| crystal | space group | method | DD-r2SCANH minimum direct gap minus fundamental gap [eV] |
|---|---|---|---|
| zinc-blende BP | F-43m | DD-r2SCANH | 2.27 |
| SrCeN2 | I41/amd | DD-r2SCANH with spin-orbit coupling | 0.00 |
| BiF4Tl | P4/mmm, no. 123 | DD-r2SCANH with spin-orbit coupling | 0.56 |
| Cs2F6Ge | Fm-3m, no. 225 | DD-r2SCANH with spin-orbit coupling | 0.09 |
| K2P2Pt | Cmcm, no. 63 | DD-r2SCANH with spin-orbit coupling | 0.09 |
| Os3As2P4 | Pnnm | DD-r2SCANH with spin-orbit coupling | 0.00 |
| Cu3PS3Se | Pc, no. 7 | DD-r2SCANH with spin-orbit coupling | 0.11 |
| AgGaP4Si2 | I-4, no. 82 | DD-r2SCANH with spin-orbit coupling | 0.00 |